{"compound": "α-cristobalite SiO2(101) with 4.9 single silanols per nm²", "system": "band of the skeletal bend at CH bonded to two C and Ru (mixed with the antisymmetric Ru-C stretch of CH bonded to two C and Ru; one mode per cell) at the reacting site after the step O-H* + Ru(EtCp)(dmpd) → O-Ru(EtCp)* + Hdmpd (dmpd = 2,4-dimethylpentadienyl), 1.6 nm² cell", "method": "rev-vdW-DF2", "remark": "not checked against measurements; the product may have lower forms", "infrared intensity I_⊥ (per cell, field perpendicular to the surface plane) [km/mol]": 2.4}
{"compound": "amorphous 4:2:3 indium-gallium-zinc oxide", "system": "O atom (bonded to 3 In and 1 Zn; 2.95 Å from the defect) at an O vacancy (charge +2; the missing O was bonded to 3 In and 1 Ga; nearest metals In at 2.0 Å, In at 2.4 Å, In at 2.7 Å, Ga at 2.9 Å and In at 3.2 Å)", "method": "DFT-r2SCAN", "remark": "such values missed their lab check; a learned potential made the glass", "electric quadrupole coupling constant C_Q of the O-17 nucleus [MHz]": -1.59, "EFG tensor asymmetry": 0.84}
{"compound": "gaseous YH2⁺", "system": "cation of: yttrium dihydride", "method": "ωB97M-V//ωB97X-D3(BJ)", "lowest-energy spin multiplicity": 1}
{"compound": "Cu solute atom at the Σ3 (112) symmetric tilt grain boundary about [1-10] in fcc Ir", "system": "on an Ir site at a distance of 1.4 Å from the grain boundary plane, 1 solute atom per 0.72 nm² of boundary", "method": "DFT-r2SCAN", "remark": "this method missed its lab check", "impurity segregation energy with respect to the substitutional position in bulk Ir (negative = attractive) [eV]": -0.10}
{"compound": "gas-phase reaction Si2H6 → SiH3SiH + H2", "method": "ωB97M(2)//PBE0-D3(BJ)", "remark": "the same calculation in ωB97M-V missed its lab check on main-group barriers; the saddle lies below the separated products", "ΔH‡(298 K), single step [kJ/mol]": 217.2}
{"compound": "clean Ru(0001)", "system": "reaction Hf(NEtMe)4 → Hf(NEtMe)3* + NEtMe* (Hf(NEtMe)4 = tetrakis(ethylmethylamido)hafnium) at a full inhibitor layer of 3-hexyne (bound by hexyne → C6H9* + ½ H2; 3.2 per nm²), A = 1.57 nm², P = 10 Pa", "method": "transition-state theory on rev-vdW-DF2//r2SCAN+rVV10", "remark": "not checked against measurements; from a constrained structure, not a true saddle; the inhibitors move aside, over an unknown barrier; with estimated vibrations", "log10 of the first-order rate constant for reaction of the adsorbed species, in s⁻¹, at 250 °C": -35.0}
{"compound": "perovskite (SrTiO3)_8 containing 3 substitutional Hf at Ti positions", "system": "space group P1, single quasi-random configuration, relaxed stress-free cell, referred to pseudocubic axes a ≤ b ≤ c", "method": "r2SCAN+rVV10", "remark": "this method missed its lab check; the cell is polar, so this may be a frozen ferroelectric's response; omits the quantum motion that keeps real SrTiO3 non-polar", "frequency of the soft mode polarized along a [1/cm]": 90, "soft-mode frequency ω_s in the b direction [1/cm]": 149, "soft phonon frequency for polarization along c [1/cm]": 190, "relative contribution of the soft mode to the lattice dielectric constant along a": 0.13, "proportion of the ionic dielectric response along b arising from the soft phonon": 0.16, "soft-mode share of the c-axis lattice permittivity": 0.29}
{"compound": "gas-phase reaction Lu(NMe2)3 → LuH(NMe2)2 + MeN=CH2", "method": "transition-state theory on ωB97M(2)//PBE0-D3(BJ)", "remark": "not checked against measurements; the saddle lies below the separated products", "log10 of the HPL rate constant k∞ in s⁻¹ at 200 °C": -1.3, "log10 of the HPL rate constant k∞ in s⁻¹ at 300 °C": 2.3, "log10 of the HPL rate constant k∞ in s⁻¹ at 400 °C": 4.8}
{"compound": "InGaZnO4 in the amorphous state", "system": "O vacancy (charge +1; the missing O was bonded to 1 Ga and 2 Zn; nearest metals Zn at 1.8 Å, Zn at 2.6 Å, Ga at 3.5 Å, Zn at 3.6 Å and Zn at 3.6 Å)", "method": "DFT-HSE06", "remark": "not checked against measurements; a learned potential made the glass; it may ionize in a larger cell", "energy of charge state q minus the mean energy of states q−1 and q+1 (q is never stable when positive) [eV]": 0.40}
{"compound": "an isolated pair of neutral Mn and Tl atoms", "system": "lowest electronic state found, classical scattering by the repulsive part of the potential, Mn striking Tl at rest, by laboratory energy", "method": "scalar-relativistic r2SCAN", "remark": "not checked against measurements", "S_n(E = 127 eV) [eV Å²]": 204, "S_n(E = 381 eV) [eV Å²]": 376, "S_n(E = 1269 eV) [eV Å²]": 692, "S_n(E = 3806 eV) [eV Å²]": 1140}
{"compound": "gas-phase dissociative ionization e⁻ + Me2S2 → CH3SS⁺ + CH3 + 2 e⁻", "system": "parent molecule: dimethyl disulfide", "method": "r2SCAN-D4//ωB97X-D3(BJ)", "remark": "not checked against measurements", "thermochemical onset at 0 K [eV]": 10.90}
{"compound": "organosilicate glass (SiCOH) with CH3/Si = 1/3 (Si30C10O55H30 model)", "system": "reaction Si-O + NH3 → Si-NH2 + H-O of one molecule with one Si-O bond, at the TS for cleavage of one typical Si–O bond (length 1.61 Å, Si–O–Si angle 132°, Si center bound to 4 O, departing O to 2 Si)", "method": "r2SCAN+rVV10", "remark": "the glass is a bond-switching model", "net Bader charge of the silicon atom under attack [e]": 3.24, "Bader effective charge of the departing O atom [e]": -1.54, "partial charge (Bader) on the molecule's N [e]": -1.54, "transferred-H Bader charge [e]": 0.64}
{"compound": "decomposition of surface-bound CH2C(O)CHC(C)O to surface-bound CHC(O)CHC(C)O and hydrogen adatom on Rh(211)", "method": "harmonic transition-state theory on optB88-vdW//rev-vdW-DF2", "remark": "the same calculation in rev-vdW-DF2 missed its lab check on barriers", "lg(k_fwd/s⁻¹) at 200 °C": 4.0, "lg(k_fwd/s⁻¹) at 300 °C": 5.6, "lg(k_fwd/s⁻¹) at 400 °C": 6.7, "log10 of the reverse reaction rate per site in s⁻¹ at unit coverages and 300 °C": 6.9}
{"compound": "clean W(110)", "system": "reaction HfCl4 → HfCl3* + Cl* at a full inhibitor layer of (dimethylamino)dimethyl(octyl)silane (bound by SiMe2(nOct)(NMe2) → SiC11H26N* + CH3*; 1.3 per nm²), less one molecule per cell,, simulation cell cross-section 1.48 nm²", "method": "rev-vdW-DF2//r2SCAN+rVV10", "remark": "not checked against measurements", "transition-state level, with the zero of energy at the separated reactants [eV]": -2.26, "activation barrier relative to the adsorbed state [eV]": -0.02, "E_TS(inhibited) − E_TS(uninhibited), each at its best site [eV]": 0.36, "ΔE_rxn (separated reactants → adsorbed products) [eV]": -2.52}
{"compound": "4H-SiC", "system": "Si vacancy neighboring F at an interstitial site (V_{Si}–F_{i}), 4H polytype, charge 0, spin 3/2, on the hexagonal site of Si, about Cs symmetry, nucleus: F with 1 C at 1.44 Å, part of the defect, 2.45 Å from the atom with the most spin", "method": "r2SCAN on HSE06 geometries", "remark": "a state with opposed spins is lower; not HSE06's ground state; in a test radical the isotropic part was over 25% off the all-electron value", "a_iso(¹⁹F) [MHz]": 381, "anisotropic hf coupling A_aniso of ¹⁹F (A∥ = A_iso + 2A_aniso) [MHz]": -19.2}
{"compound": "wurtzite-structure AlN containing 8.33 at.% magnesium and 8.33 at.% silicon relative to total cations", "system": "zero stress, single Al40Mg4Si4N48 SQS, homogeneous polarization switching via the nonpolar h-BN-like phase", "method": "DFT-PBEsol", "remark": "the same calculation in r2SCAN+rVV10 missed its lab check; real films switch at far lower fields", "intrinsic coercive field for forward switching, from the steepest slope of the energy path [MV/cm]": 27.2, "E_c,int from the path's maximum slope, backward direction [MV/cm]": 27.4}
{"compound": "amorphous 2:3:1 indium-gallium-zinc oxide", "system": "interstitial H (charge -1; with two electrons trapped on metals)", "method": "DFT-r2SCAN", "remark": "not checked against measurements; a learned potential made the glass; without the cell's charged background, about 0.2 eV higher per unit of positive charge; with the core hole its sign may differ; some sites may ionize in a larger cell; some sites include a lasting rearrangement of the glass; most sites are probably less stable than at charge +1", "initial-state O 1s binding energy shift (averaged over non-hydroxyl O within 4 Å of the defect, relative to the same atoms in the defect-free structure, mean of 8 sites) [eV]": -0.10, "initial-state ΔE_B(O 1s) (mean for non-hydroxyl O within 4 Å of the defect, referenced to the same atoms in the defect-free cell, lowest of 8 sites) [eV]": -0.28, "initial-state O 1s ⟨E_B(with defect) − E_B(without defect)⟩ over the same non-OH O atoms within 4 Å of the defect (maximum of 8 sites) [eV]": 0.00}
{"compound": "T-phase (P42/nmc) Hf0.5Zr0.5O2 (001) film with 8 layers of metal ions and vacuum on both sides", "system": "indexed with a = 3.6 Å, b = 3.6 Å, c = 5.2 Å, alternating Hf/Zr layers, no adsorbates", "method": "HSE06 on r2SCAN+rVV10 geometries", "remark": "this method missed its lab check; the k-mesh can miss a band edge", "mean bulk-based ionization potential (IP) of the top and bottom surfaces [eV]": 8.98}
{"compound": "non-crystalline Al2O3 on (001)-oriented In2O3 in the bixbyite structure", "system": "O atom (bonded to 2 Al at 1.77 to 1.79 Å and 2 In at 2.23 to 2.46 Å; 4.4 Å from the defect's centre; at the interface) at an O vacancy (charge +2; 1.2 Å into the amorphous Al2O3 from the interface) in a stack", "method": "HSE06 ΔSCF", "remark": "atoms' shifts narrowly missed their lab check; one small model of the interface; not converged with the cell's size", "core-level O 1s binding-energy shift (relative to the mean line inside the bixbyite In2O3 without the defect) [eV]": 1.55}
{"compound": "an O vacancy near the interface of amorphous ZrO2 on amorphous Al2O3", "system": "0.9 Å into the amorphous Al2O3 from interface 1, at a site bonded to 2 Al + 1 Zr", "method": "HISS", "remark": "one site in one model; shallow levels aren't counted; includes a wider rearrangement of the stack; a lower structure may be missing", "preferred charge state for a Fermi level at the valence band top of amorphous ZrO2 [e]": 2, "defect charge state with the Fermi level at the conduction band edge of amorphous ZrO2 [e]": 0.00}
{"compound": "monoclinic (P21/c) ZrO2", "system": "clamped to the polar phase's (101) plane at +1% biaxial strain, in its own lowest orientation", "method": "r2SCAN+rVV10", "cell volume per cation [Å^3]": 34.21, "half the trace of the in-plane stress tensor (tensile positive) [GPa]": 0.9}
{"compound": "ferroelectric orthorhombic HfO2", "system": "Ti incorporated on the Hf sublattice (TiHf), μ_tot(q = -1) = 1 μB, μ_tot(q = -2) = 2 μB", "method": "r2SCAN + one-dimensional multiphonon theory with HSE06 coupling", "remark": "such values missed their lab check badly, and real capture can be far faster", "direct NMP electron capture cross section, 300 K, charge state -1 [cm²]": 3.8e-17}
{"compound": "Co substituting for Al at the Σ3 (111)[1-10] symmetric tilt grain boundary in CsCl-type RuAl", "system": "one solute atom per 0.62 nm²", "method": "DFT-PBEsol", "remark": "not checked against measurements; the fracture surfaces are metastable", "ΔW_sep per solute atom (Rice-Wang), solute at the most stable site of either fracture surface, negative for embrittlement [eV]": -0.18}
{"compound": "Mo(110), with half a layer of O in threefold hollows (2×1)", "system": "surface Mo atom (bonded to 2 O and 10 Mo, and to O of the adsorbate; 1.1 Å below the adsorbate-free surface's top heavy atom) beside intact adsorbed tricarbonyl(2,3-dimethylbutadiene)ruthenium, coverage 0.89 per nm²", "method": "r2SCAN+rVV10", "remark": "at best metastable, as a reacted form is lower", "smallest bonded Mo–O distance [Å]": 2.04, "Mo-O bond length (max) [Å]": 2.09, "minimum Mo–Mo bond length [Å]": 2.60, "longest Mo–Mo bond length [Å]": 3.20, "distance from surface Mo to the bonded O atom of the adsorbate [Å]": 2.28}
{"compound": "AlAs", "system": "Ta incorporated on the Al sublattice (TaAl), 1×10^20 uncharged defects per cm³, each with 2 unpaired electrons", "method": "HSE06 (partly with r2SCAN force constants) + T-matrix and Boltzmann transport", "remark": "the same calculation in r2SCAN missed its lab check; leaves out scattering by the defect's spin or reorientation", "drop in κ_lat at T = 300 K [%]": 70, "additional thermal resistivity at 300 K [m K/kW]": 23}
{"compound": "single Cu impurity atom in a bond-switched amorphous SiO2 network at ordinary density", "system": "defect charge +2, E_F at mid-gap, mean over cells (lowest-energy site in each)", "method": "r2SCAN+rVV10 on r2SCAN geometries", "remark": "not checked against measurements; the glass is a bond-switching model", "E_sol vs. bulk Cu [eV]": 4.70, "E_sol vs. isolated Cu atom [eV]": 0.57}
{"compound": "amorphous 3:1:1 indium-gallium-zinc oxide", "system": "O atom (bonded to 1 In and 3 Zn; 3.84 Å from the defect) at interstitial H (charge -1; as a hydroxyl; nearest metals Zn at 2.3 Å, Zn at 2.4 Å, Ga at 2.5 Å, Ga at 2.6 Å and In at 2.6 Å)", "method": "HSE06 on r2SCAN geometries", "remark": "such values missed their lab check; a learned potential made the glass; it may ionize in a larger cell; metals trap two of the electrons, and in HSE06 such forms are almost never as stable as charge +1", "electric quadrupole coupling constant C_Q of the O-17 nucleus [MHz]": 3.34}
{"compound": "gas-phase dissociation MgCl(OiPr) → Mg(OiPr) + Cl", "method": "r2SCAN-D4//ωB97X-D3(BJ)", "remark": "not checked against measurements", "ΔE_diss(0 K) [eV]": 4.71}
{"compound": "amorphous 5:1:6 indium-gallium-zinc oxide", "system": "In atom (bonded to 5 O; 2.56 Å from the defect) at an O vacancy holding one H (charge +1; as H on metal; the missing O was bonded to 3 In; nearest metals In at 2.1 Å, In at 2.3 Å, In at 2.6 Å, In at 2.9 Å and In at 3.3 Å)", "method": "DFT-r2SCAN", "remark": "not checked against measurements; a learned potential made the glass; without the cell's charged background, about 0.2 eV higher per unit of positive charge; with the core hole its sign may differ", "initial-state In 1s binding energy relative to the average for indium in the defect-free film [eV]": 0.48, "initial-state In 1s core-level shift (CLS) from the same atom's binding energy in the pristine structure [eV]": 0.58}
{"compound": "aqueous [MnF2(H2O)4] complex", "system": "high-spin octahedral, S = 5/2", "method": "ωB97M-V/SMD//B3LYP-D4 with 12 explicit outer waters", "net IAO charge on the outer-sphere waters [e]": 0.06}
{"compound": "silicon (100)-(2×1) surface whose dimers each carry one NH2 and one H, with NH2 always on the same side of the row", "system": "etch step (*Si)2(*SiH)Si(NH2) + HBr(g) → (*Si)2SiBr(NH2) + *SiH2 (HBr breaking the Si-Si dimer bond), supercell cross-section 1.18 nm²", "method": "r2SCAN+rVV10", "remark": "its k-points omit Γ, so the gap may be too wide", "E_HOMO − E_vac of the slab before reaction [eV]": -4.54, "slab conduction band minimum (CBM) including surface states, relative to vacuum, before reaction [eV]": -3.02}
{"compound": "the gas-phase protolysis SiH2Cl2 + HCOOH → SiH2ClOCHO + HCl", "method": "ωB97M-V//ωB97X-D3(BJ)", "H(products) − H(reactants) at 298 K [kJ/mol]": 4.2, "reaction Gibbs energy Δ_rG at 100 °C and 1 bar [kJ/mol]": 10.9, "reaction Gibbs energy Δ_rG at 200 °C and 1 bar [kJ/mol]": 12.8, "reaction Gibbs energy Δ_rG at 300 °C and 1 bar [kJ/mol]": 14.6, "reaction Gibbs energy Δ_rG at 400 °C and 1 bar [kJ/mol]": 16.3}